DFT results

BePdS2 [P-4m2, No. 115] / DFT-r2SCAN / cell volume per atom 17 Å³/atom